Relaxed structures from a DFT study of N on O's site near the interface of SiO2 on the polar faces of Al0.25Ga0.75N

They can include metastable forms and reference structures, such as a clean host or a free molecule. Learned potentials proposed many of the starting structures, and made any amorphous part.

A periodic cell (Al20Ga59H6N75O73Si33), relaxed in r2SCAN:
266
Lattice="11.4786 0 0 -0.4415 11.4701 0 0.8757 -0.6175 24.9292" pbc="T T T"
N 2.301 8.834 0.448
N 8.497 7.171 0.491
N 4.627 11.058 0.588
N 9.406 4.152 0.686
N 6.244 4.889 0.749
N 3.297 5.713 0.726
N 0.163 6.442 0.709
N 5.425 7.927 0.689
N 10.758 9.561 0.846
N 7.789 10.32 0.843
N 1.883 0.411 0.866
N 10.377 1.128 0.93
N 7.229 1.899 0.869
N 1.037 3.39 0.851
N 4.136 2.692 0.955
Ga 10.295 7.709 1.236
Ga 4.097 9.296 1.219
Ga 3.748 0.844 1.312
Ga 11.157 4.695 1.343
Ga 8.034 5.402 1.257
Ga 1.923 7.029 1.272
Ga 7.223 8.511 1.309
Al 1.055 10.062 1.284
Ga 6.796 0.08 1.352
Ga 9.017 2.388 1.409
Ga 2.789 3.97 1.432
Al 5.023 6.169 1.381
Al 9.489 10.851 1.44
Al 0.597 1.652 1.46
Ga 5.914 3.165 1.503
N 8.04 5.449 3.246
N 10.28 7.721 3.215
N 4.112 9.226 3.223
N 1.107 9.983 3.202
N 6.78 0.087 3.303
N 3.731 0.854 3.286
N 0.632 1.644 3.324
N 11.175 4.69 3.289
N 5.012 6.218 3.281
N 1.978 7.013 3.26
N 7.165 8.484 3.259
N 9.45 10.795 3.313
N 8.98 2.404 3.352
N 5.915 3.205 3.415
N 2.813 3.997 3.365
Ga 1.955 0.328 3.88
Ga 10.33 1.123 3.934
Ga 4.127 2.653 3.949
Ga 9.397 4.21 3.928
Al 6.325 4.976 3.924
Al 3.268 5.749 3.912
Ga 0.169 6.482 3.878
Ga 8.521 7.222 3.896
Al 5.43 7.988 3.868
Al 2.388 8.761 3.885
Ga 10.788 9.502 3.866
Ga 7.667 10.273 3.919
Ga 4.579 11.021 3.92
Ga 7.216 1.872 3.971
Ga 1.036 3.435 3.951
N 1.945 0.342 5.826
N 6.332 4.976 5.821
N 3.239 5.759 5.815
N 5.421 8.029 5.782
N 2.411 8.741 5.813
N 10.783 9.514 5.815
N 10.326 1.114 5.869
N 7.198 1.84 5.907
N 4.121 2.651 5.889
N 1.001 3.446 5.882
N 9.449 4.216 5.876
N 0.193 6.453 5.853
N 8.531 7.248 5.851
N 7.63 10.311 5.878
N 4.606 11.01 5.888
Al 1.934 6.986 6.425
Al 6.772 0.089 6.487
Ga 3.707 0.842 6.482
Ga 0.624 1.624 6.477
Ga 8.988 2.4 6.46
Ga 5.905 3.189 6.492
Ga 2.788 3.961 6.459
Al 11.19 4.699 6.457
Ga 8.087 5.465 6.521
Ga 5.018 6.249 6.506
Ga 10.311 7.745 6.463
Ga 7.183 8.508 6.5
Al 4.148 9.257 6.455
Ga 1.064 10.033 6.459
Ga 9.439 10.782 6.453
N 11.192 4.671 8.343
N 1.938 6.964 8.327
N 6.769 0.109 8.385
N 3.681 0.888 8.438
N 0.659 1.579 8.421
N 8.986 2.387 8.381
N 5.874 3.229 8.447
N 2.819 3.921 8.396
N 10.287 7.774 8.411
N 4.187 9.234 8.371
N 1.077 10.097 8.427
N 9.448 10.769 8.39
N 8.044 5.447 8.475
N 5.069 6.249 8.503
N 7.142 8.483 8.467
Al 4.125 2.678 8.946
Ga 0.128 6.466 8.947
Ga 2.389 8.761 8.924
Ga 10.319 1.105 8.979
Ga 7.217 1.911 9.029
Ga 1.04 3.394 9.041
Ga 9.426 4.168 9.024
Ga 3.282 5.687 9.037
Ga 7.668 10.284 9.008
Ga 4.57 11.045 9.032
Al 1.966 0.371 9.053
Al 6.329 4.953 9.138
Ga 8.525 7.243 9.109
Ga 10.788 9.54 9.081
Al 5.431 8.011 9.156
N 4.095 2.73 10.783
N 10.31 1.121 10.884
N 9.443 4.105 10.936
N 0.163 6.491 10.872
N 2.371 8.689 10.862
N 7.703 10.292 10.927
N 2.001 0.392 11.005
N 7.264 1.917 10.981
N 1.002 3.311 10.988
N 3.212 5.723 11.025
N 4.542 11.025 11.023
N 6.325 4.934 11.101
N 8.546 7.246 11.052
N 10.838 9.58 11.082
Al 1.884 6.955 11.196
N 5.353 8.081 11.151
Ga 6.803 0.115 11.528
Ga 3.813 1.004 11.514
Ga 11.208 4.674 11.525
Ga 9.443 10.833 11.542
Al 0.56 1.542 11.568
Al 9.03 2.37 11.563
Ga 5.829 3.084 11.584
Ga 1.188 10.055 11.583
Ga 2.758 3.893 11.66
Ga 8.171 5.41 11.667
Ga 10.341 7.742 11.749
Ga 7.228 8.541 11.693
Al 3.953 9.339 11.664
Ga 4.984 6.216 11.805
O 5.078 1.974 13.036
O 2.683 9.759 13.114
O 11.724 0.956 13.187
H 2.807 3.781 13.179
O 6.955 -0.064 13.3
O 9.318 2.132 13.257
O 11.401 5.139 13.266
H 10.549 7.856 13.263
O 8.704 5.259 13.383
O 7.536 8.913 13.463
O 4.996 6.031 13.632
O 9.099 11.036 13.747
Si 10.306 1.081 13.966
Si 7.513 10.409 14.048
Si 10.095 5.237 14.192
Si 5.214 2.272 14.646
O 3.279 7.697 14.608
Si 3.014 9.282 14.684
O 6.394 3.412 14.766
O 4.409 10.041 14.914
Si 4.145 6.36 14.962
O 3.742 2.719 15.149
O 10.162 4 15.225
O 3.002 5.234 15.249
O 10.11 6.551 15.179
O 10.634 1.457 15.503
O 5.62 1.017 15.569
O 6.933 10.476 15.571
O 1.162 3.237 15.684
Si 2.696 3.749 15.824
O 1.902 9.547 15.827
O 7.762 5.591 15.892
Si 5.386 10.916 15.861
Si 11.075 2.954 16.015
Si 7.13 4.076 16.062
O 5.048 6.596 16.33
Si 8.958 6.669 16.289
O 8.648 8.267 16.521
O 8.139 3.009 16.742
O 10.932 9.659 16.651
O 5.925 4.278 17.135
Si 0.979 9.394 17.17
O 2.979 3.78 17.395
Si 9.483 9.394 17.354
O 4.894 10.565 17.352
O 10.629 3.065 17.582
O 8.624 10.746 17.633
Si 5.59 5.774 17.658
O 9.474 6.18 17.747
O 1.081 7.932 17.913
Si 9.072 2.969 18.079
O 1.45 10.534 18.246
O 6.921 6.286 18.485
Si 3.135 4.611 18.749
O 4.388 5.645 18.721
Si 5.379 -0.457 18.906
O 8.887 1.591 18.881
Si 8.43 5.784 18.924
O 9.886 8.91 18.853
Si 8.481 0.04 18.964
O 1.829 5.539 18.975
O 4.492 0.892 19.11
O 8.578 4.17 19.067
O 6.906 -0.068 19.17
Si 1.385 7.064 19.278
Si 1.696 -0.37 19.769
O 3.405 3.438 19.815
O 4.457 9.727 19.791
O 2.107 1.182 19.968
O 2.606 7.814 20.021
Si 3.593 1.857 20.077
Si 9.963 9.84 20.19
O 11.2 10.87 20.186
O 8.902 6.502 20.288
O 11.577 6.885 20.27
O 8.665 10.782 20.273
Si 3.277 9.108 20.723
O 2.158 10.272 20.822
Si 10.189 7.124 21.058
O 10.054 8.717 21.329
O 4.352 1.89 21.499
O 5.796 -0.265 22.081
O 3.653 8.658 22.245
Si 5.259 1.152 22.591
O 10.108 6.453 22.564
O 5.353 4.17 23.243
O 1.561 7.31 23.241
O 6.157 8.632 23.16
O 11.487 4.275 23.285
O 2.759 4.697 23.347
O 6.46 1.926 23.366
O 10.208 1.911 23.381
O 8.786 4.097 23.382
O 7.406 6.249 23.398
O 1.558 0.876 23.494
O 4.688 6.599 23.54
Ga 6.025 10.37 23.526
O 8.212 -0.567 23.566
O 8.743 8.325 23.57
Si 2.705 8.377 23.552
O 10.347 10.346 23.615
O 4.14 0.649 23.734
Ga 7.026 3.707 23.73
Ga 1.197 5.57 23.683
Si 8.963 6.739 23.679
O 2.011 9.86 23.672
Si 10.216 3.456 23.797
Si 6.157 7.231 23.84
Ga 11.292 0.588 23.879
Si 4.21 5.067 23.853
Si 2.726 -0.058 24.034
Si 8.874 9.854 23.999
H 8.067 1.253 24.772
H 1.944 2.764 24.755
H 11.578 9.037 24.754
H 5.101 2.119 24.87

A periodic cell (Al40Ga118H12N151O145Si66, charge +3), relaxed in HSE06:
532
Lattice="11.0371 11.4701 0 -11.9201 11.4701 0 0.8757 -0.6175 24.9292" pbc="T T T"
N -9.18 8.845 0.433
N -3.017 7.163 0.487
N -3.356 18.689 0.495
N 5.416 7.854 0.564
N 4.588 10.944 0.588
N -6.867 11.089 0.589
N -2.508 15.597 0.628
N -2.111 4.129 0.683
N 3.229 5.788 0.738
N -6.082 7.928 0.671
N 5.776 16.332 0.726
N -5.675 16.388 0.715
N 2.847 17.163 0.698
N -0.265 17.895 0.69
N 0.11 6.403 0.753
N 2.19 8.767 0.793
N 7.762 10.302 0.837
N 1.447 11.747 0.781
N -4.689 13.373 0.839
N 0.606 14.803 0.795
N -1.165 21.032 0.842
N -1.13 1.116 0.92
N 1.011 3.386 0.853
N -0.729 9.535 0.889
N -3.72 10.3 0.862
N -10.055 11.886 0.875
N -1.515 12.557 0.902
N 6.747 13.327 0.852
N 3.682 14.1 0.952
N -7.791 14.19 0.951
Ga -7.394 9.31 1.21
Ga -3.847 16.866 1.238
Ga -3.481 5.387 1.254
Ga -1.237 7.688 1.276
Ga -4.296 8.493 1.317
Ga 7.237 8.49 1.312
Ga 4.067 9.214 1.296
Al -10.424 10.062 1.286
Ga -8.192 12.33 1.32
Ga 3.28 12.26 1.336
Ga -0.746 16.137 1.306
Ga 1.492 18.493 1.254
Ga -1.566 19.179 1.269
Ga 2.756 3.962 1.43
Ga -0.376 4.654 1.375
Al 4.994 6.144 1.408
Al -2.014 10.826 1.445
Al 9.478 10.839 1.437
Ga 6.322 11.521 1.364
Ga -5.139 11.551 1.361
Al 0.188 13.062 1.419
Ga -2.879 13.835 1.377
Ga 8.535 13.834 1.406
Ga 2.351 15.415 1.41
Al 4.565 17.63 1.358
Al 0.568 1.641 1.468
Ga 1.8 6.966 1.485
Al 0.989 10.04 1.481
Ga -6.001 14.638 1.484
Ga 5.448 14.616 1.494
N -3.462 5.433 3.235
N -1.227 7.703 3.242
N 7.14 8.457 3.236
N -7.38 9.228 3.206
N -0.748 16.142 3.248
N -3.883 16.909 3.207
N 1.53 18.474 3.236
N -1.639 19.179 3.219
N 0.654 21.448 3.195
N 0.608 1.635 3.322
N -0.335 4.669 3.305
N 4.99 6.201 3.278
N -4.337 8.473 3.257
N 4.102 9.178 3.252
N 1.07 9.977 3.326
N -2.05 10.781 3.312
N 9.428 10.775 3.3
N 6.308 11.531 3.295
N -5.156 11.559 3.297
N -8.204 12.329 3.28
N 3.27 12.285 3.286
N 0.2 13.085 3.283
N -2.938 13.859 3.314
N 8.508 13.853 3.34
N 2.362 15.449 3.338
N 4.555 17.677 3.258
N 2.794 3.997 3.353
N 1.932 6.974 3.384
N -6.007 14.675 3.386
N 5.453 14.656 3.401
Ga -2.118 4.186 3.936
Ga -2.999 7.204 3.91
Al -6.073 7.978 3.861
Al 5.423 7.96 3.904
Ga -0.746 9.483 3.922
Ga -3.839 10.265 3.919
Ga 7.65 10.258 3.918
Ga -6.917 11.018 3.916
Ga 4.563 10.994 3.944
Ga -9.979 11.793 3.878
Ga 1.498 11.798 3.937
Ga -1.593 12.58 3.919
Ga 9.865 12.579 3.93
Ga -7.799 14.121 3.943
Ga 3.67 14.108 3.943
Ga 0.586 14.888 3.926
Ga -2.519 15.661 3.906
Al -5.593 16.431 3.923
Al 5.859 16.432 3.916
Al 2.815 17.206 3.895
Ga -0.269 17.931 3.868
Ga -3.4 18.676 3.89
Al 1.938 20.221 3.874
Ga -1.139 20.965 3.866
Ga 1.014 3.422 3.961
Al 3.251 5.72 3.966
Ga 0.105 6.449 3.952
Al 2.366 8.737 3.955
Ga -4.705 13.338 3.959
Ga 6.749 13.326 3.97
N 3.233 5.739 5.844
N -6.077 8.017 5.767
N 5.411 8.008 5.792
N -0.728 9.499 5.846
N -9.989 11.805 5.816
N -1.606 12.576 5.848
N -2.482 15.676 5.846
N -5.596 16.436 5.807
N 5.871 16.431 5.806
N 2.783 17.212 5.793
N -0.259 17.907 5.832
N -3.403 18.705 5.831
N 1.955 20.199 5.794
N -1.153 20.974 5.802
N 0.988 3.437 5.882
N -2.054 4.2 5.872
N 0.162 6.437 5.894
N -2.975 7.234 5.852
N 2.397 8.725 5.852
N -3.869 10.302 5.867
N 7.612 10.293 5.862
N -6.89 11.004 5.874
N 4.586 10.99 5.891
N 1.487 11.805 5.856
N 9.865 12.572 5.855
N -4.732 13.307 5.887
N 6.736 13.293 5.896
N -7.808 14.116 5.875
N 3.661 14.102 5.875
N 0.545 14.901 5.853
Al -7.346 9.247 6.441
Ga 9.425 10.77 6.443
Ga 2.328 15.42 6.446
Al -0.741 16.156 6.443
Al 1.483 18.441 6.41
Ga -1.618 19.202 6.448
Ga 0.61 21.491 6.443
Ga 0.605 1.611 6.467
Ga 2.775 3.94 6.475
Al -0.314 4.676 6.474
Ga -3.417 5.451 6.522
Ga 5.013 6.229 6.527
Al 1.917 6.962 6.452
Ga -1.205 7.731 6.489
Ga -4.322 8.501 6.498
Ga 7.175 8.493 6.503
Al 4.139 9.237 6.475
Ga 1.037 10.02 6.475
Ga -2.068 10.781 6.458
Al 6.316 11.543 6.485
Al -5.164 11.554 6.476
Ga -8.228 12.307 6.474
Ga 3.252 12.303 6.495
Ga 0.159 13.094 6.481
Ga -2.942 13.863 6.451
Ga 8.527 13.854 6.458
Ga -6.026 14.649 6.491
Ga 5.443 14.649 6.485
Ga -3.84 16.922 6.513
Ga 4.558 17.709 6.495
N -0.306 4.654 8.347
N 1.923 6.948 8.344
N -7.308 9.226 8.35
N -0.744 16.128 8.324
N 1.484 18.422 8.308
N 0.639 1.573 8.403
N 2.807 3.91 8.4
N -1.219 7.762 8.419
N 4.173 9.219 8.375
N 1.051 10.08 8.428
N -2.056 10.769 8.386
N 9.433 10.76 8.371
N -5.166 11.577 8.367
N 6.311 11.568 8.372
N 3.222 12.345 8.442
N -8.255 12.352 8.427
N 0.192 13.047 8.413
N 8.528 13.849 8.37
N -2.949 13.854 8.365
N -6.06 14.694 8.439
N 5.414 14.694 8.434
N 2.359 15.382 8.377
N -1.648 19.23 8.388
N 0.618 21.551 8.399
N -3.451 5.437 8.466
N 5.059 6.236 8.506
N -4.355 8.48 8.456
N 7.132 8.472 8.457
N -3.888 16.905 8.458
N 4.611 17.711 8.483
Ga 0.103 6.453 8.944
Ga 2.373 8.75 8.921
Al -7.805 14.142 8.948
Al 3.666 14.147 8.932
Ga -0.327 17.924 8.926
Ga 1.934 20.22 8.9
Ga 1.027 3.382 9.037
Ga -2.075 4.159 9.026
Ga 3.275 5.674 9.047
Ga -3.836 10.28 9.003
Ga 7.656 10.275 8.993
Ga -6.919 11.032 9.006
Ga 4.56 11.027 9.021
Al -9.98 11.827 9.017
Al 1.491 11.831 9.028
Ga -1.626 12.571 8.975
Ga 9.859 12.565 8.964
Ga -4.716 13.375 9.022
Ga 6.76 13.374 9.012
Ga 0.583 14.859 9.037
Ga -2.508 15.631 9.02
Ga 2.828 17.148 9.021
Ga -2.983 7.235 9.109
Al -6.065 8.004 9.143
Ga -0.725 9.531 9.074
Al -5.598 16.414 9.146
Al 5.872 16.422 9.132
Ga -3.406 18.698 9.098
Ga -1.149 20.997 9.06
Al 5.423 7.999 9.158
N -7.833 14.184 10.789
N 3.635 14.19 10.769
N -0.29 17.951 10.846
N 1.913 20.148 10.834
N -2.05 4.107 10.936
N 0.143 6.487 10.859
N 2.348 8.684 10.854
N -3.799 10.295 10.918
N 7.691 10.293 10.902
N -1.632 12.587 10.874
N 9.857 12.586 10.864
N 6.813 13.384 10.949
N -2.491 15.576 10.93
N 0.995 3.31 10.975
N 3.203 5.721 11.028
N -2.958 7.247 11.042
N -6.951 11.019 10.995
N 4.52 11.016 11.012
N -9.952 11.842 10.958
N 1.52 11.843 10.973
N -4.665 13.383 10.963
N 0.545 14.776 10.98
N 2.759 17.186 11.004
N -3.384 18.704 11.032
N -6.141 8.082 11.128
N 5.343 8.08 11.14
N -0.678 9.576 11.065
N -5.605 16.402 11.104
N 5.875 16.413 11.09
N -1.099 21.042 11.053
Al 1.864 6.944 11.175
Al 1.429 18.415 11.164
Ga -8.155 12.44 11.409
Ga 3.32 12.449 11.394
Al 0.548 1.543 11.53
Ga -0.28 4.67 11.52
Ga -10.311 10.037 11.538
Ga 1.142 10.036 11.525
Ga -2.063 10.835 11.536
Ga 9.436 10.831 11.521
Ga -5.137 11.59 11.522
Ga 6.347 11.589 11.496
Al 0.092 13.009 11.548
Al 8.578 13.835 11.54
Ga -0.727 16.144 11.524
Al -7.543 9.331 11.637
Al -2.904 13.84 11.552
Ga -6.093 14.551 11.594
Ga 5.386 14.568 11.556
Ga 2.746 3.885 11.661
Ga -3.315 5.415 11.672
Ga -1.164 7.734 11.731
Ga -4.271 8.546 11.685
Ga 7.225 8.539 11.661
Al 3.933 9.323 11.66
Ga 2.302 15.359 11.652
Ga -3.757 16.877 11.677
Ga -1.59 19.204 11.725
Ga 4.977 6.22 11.804
Ga 4.526 17.694 11.787
O 4.72 13.602 13.037
O -8.781 9.745 13.076
O 2.696 9.659 13.13
O -6.753 13.545 13.07
O 0.268 0.993 13.157
H 2.799 3.781 13.184
O -0.035 5.171 13.244
H -0.934 7.865 13.246
O -0.21 12.407 13.16
O -2.597 13.618 13.243
O 8.882 13.621 13.231
H 2.352 15.255 13.177
H -1.367 19.323 13.242
O -4.997 11.39 13.289
O 6.521 11.381 13.258
O -0.535 16.643 13.253
O -2.717 5.349 13.377
O -3.944 8.924 13.45
O 7.601 8.916 13.414
O -3.217 16.75 13.396
O 4.999 6.132 13.638
O 4.523 17.579 13.616
O -2.404 11.056 13.742
O 9.135 11.063 13.669
Si -1.618 12.564 13.949
Si 9.89 12.588 13.928
Si -3.985 10.413 14.039
Si 7.573 10.413 13.972
Si -1.329 5.288 14.18
Si -1.825 16.737 14.199
Si 4.858 13.915 14.618
Si -8.489 9.328 14.665
Si 3.096 9.346 14.707
Si -6.656 13.798 14.672
O 2.832 19.222 14.669
O 3.406 7.79 14.843
O 4.415 10.243 14.823
O 5.991 15.089 14.758
O -7.13 10.124 14.944
O -5.498 14.941 14.871
Si 4.22 6.394 15.017
Si 3.708 17.888 14.966
O -1.274 4.037 15.194
O -1.272 6.584 15.195
O -8.139 14.23 15.161
O 3.382 14.26 15.191
O -1.713 15.502 15.235
O -1.817 18.046 15.194
O 3.05 5.284 15.254
O 2.582 16.749 15.27
O -0.814 1.496 15.464
O 7.009 10.511 15.493
O 5.382 12.659 15.47
O -1.252 12.954 15.475
O -4.563 10.475 15.562
O -6.261 12.531 15.583
O 1.201 3.28 15.676
O -9.665 9.606 15.742
Si 5.497 11.08 15.681
O 0.775 14.711 15.68
Si 2.732 3.793 15.807
Si 2.294 15.263 15.837
O -3.651 5.715 15.914
O 2 9.634 15.913
Si -6.098 10.957 15.86
Si -0.366 2.988 15.981
Si -0.796 14.442 15.996
O -4.12 17.058 15.985
Si 6.743 15.675 16.067
Si -4.741 15.545 16.165
O -6.403 6.647 16.322
Si -2.43 6.759 16.285
Si -2.945 18.165 16.324
O 5.149 6.544 16.378
O 8.606 8.283 16.535
O -2.665 8.383 16.469
O -1.062 21.168 16.63
O 7.744 14.584 16.714
O -0.43 9.873 16.812
O -3.709 14.478 16.803
Si 0.479 20.911 17.092
Si 1.041 9.341 17.171
O 4.996 10.796 17.18
O 5.558 15.837 17.165
Si 9.419 9.435 17.343
O -5.904 15.728 17.289
O 3.015 3.84 17.381
Si -1.94 9.504 17.378
O -6.554 10.611 17.369
O 2.545 15.305 17.42
O -0.808 3.116 17.549
O 8.555 10.789 17.631
O -1.208 14.536 17.576
Si 5.667 5.769 17.734
Si -5.86 5.856 17.658
O -2.83 10.822 17.662
O -1.97 6.307 17.773
O 1.021 7.848 17.818
O -2.402 17.73 17.792
O 0.623 19.461 17.848
Si -2.363 3.052 18.044
Si -2.749 14.467 18.114
O -10.088 10.574 18.166
O -4.537 6.382 18.493
O 6.975 6.294 18.594
O 1.715 10.215 18.567
Si 3.176 4.644 18.736
Si 4.961 11.28 18.687
Si 2.703 16.181 18.742
O 3.97 17.188 18.715
O 4.413 5.693 18.757
O 8.472 13.142 18.841
O -2.102 20.439 18.849
Si -3.036 5.863 18.912
O -1.573 8.966 18.867
Si -6.522 11.113 18.897
Si 8.024 11.611 18.939
O 4.011 12.574 18.913
O -2.849 4.255 19.036
O 1.844 5.536 19.002
Si -3.428 11.589 18.987
O -2.921 13.106 18.956
O 1.402 17.11 18.964
Si -3.411 17.284 18.973
O -7.433 12.447 19.078
O -3.222 15.678 19.097
Si 1.309 7.019 19.217
O -5.003 11.549 19.157
O 6.436 11.583 19.178
Si 0.976 18.646 19.221
O 4.332 9.938 19.422
Si 2.863 9.467 19.733
Si -10.282 11.151 19.671
O 2.019 1.246 19.782
O 3.418 3.481 19.81
O 2.534 7.925 19.863
O -6.978 9.877 19.861
O 1.677 12.754 19.942
O 2.948 15.027 19.854
O 2.215 19.406 19.922
Si 1.192 11.25 19.975
Si -8.423 13.353 19.991
Si 3.187 13.454 20.01
O 11.157 10.926 20.137
Si -1.562 9.871 20.208
Si 9.908 9.921 20.159
O -0.336 10.959 20.169
O -2.584 6.562 20.299
O 0.089 6.902 20.273
O -2.856 10.797 20.294
O 8.617 10.872 20.256
O -0.281 18.53 20.257
O -2.924 17.974 20.359
Si -8.211 9.217 20.685
O -9.352 10.365 20.738
O 2.182 10.357 20.897
Si -1.66 18.713 21.048
Si -1.303 7.156 21.073
O -1.387 8.758 21.337
O -1.933 20.286 21.319
O 3.99 13.312 21.388
O -7.869 13.28 21.495
O 6.078 8.22 21.591
O 5.264 11.111 22.119
O -7.864 8.759 22.215
O -5.943 11.544 22.196
Si 4.836 12.605 22.549
O -1.382 6.49 22.579
Si -6.842 12.788 22.593
O -1.628 18.135 22.61
N 6.064 8.311 22.772
O -5.414 8.691 23.19
O 4.891 15.624 23.222
O -0.503 15.842 23.242
O 1.161 18.779 23.22
O -0.011 4.263 23.291
O 2.75 4.785 23.295
O 1.18 11.72 23.258
O -1.38 13.335 23.308
O 6.051 13.382 23.278
O -6.025 14.022 23.276
O -3.135 15.217 23.25
O 2.305 16.144 23.336
O -1.308 1.91 23.377
O -2.705 4.13 23.383
O 5.565 5.321 23.404
O -4.123 6.259 23.376
O 1.486 7.396 23.436
O -4.182 17.566 23.365
O 1.517 0.874 23.516
O 8.511 8.337 23.545
O 2.975 9.646 23.51
Ga -5.468 10.443 23.537
O 4.221 18.073 23.51
Si 2.268 19.872 23.536
O 4.073 7.109 23.6
O -2.834 8.311 23.562
Ga 5.881 10.282 23.574
O 10.247 10.349 23.611
O 7.614 10.798 23.55
O -3.699 10.917 23.601
Ga 1.107 5.586 23.728
Si -2.565 6.729 23.678
O -9.513 9.863 23.685
O -1.149 10.231 23.67
O 3.692 12.224 23.71
Si -1.644 14.847 23.735
Ga 6.567 15.173 23.697
Ga -4.847 15.345 23.729
Ga 0.762 17.053 23.657
Si -2.771 18.325 23.709
Si -1.295 3.452 23.8
Si 6.326 6.788 23.802
Si -5.359 7.262 23.823
O -7.821 12.109 23.751
Si 3.757 16.535 23.827
Ga -0.227 0.584 23.877
Si 4.002 5.455 23.945
Si 2.49 11.174 23.946
Ga -0.514 11.904 23.87
Si 2.799 8.111 23.986
Si -2.642 9.82 24.032
Si 8.794 9.861 24.013
Si -9.239 11.408 24.053
H -3.806 12.692 24.747
H 1.544 14.229 24.704
H 1.893 2.733 24.759
H 0.098 9.004 24.798
H 7.576 12.699 24.758
H -0.32 20.496 24.752
H 4.617 13.511 24.868
H -6.836 13.644 24.867
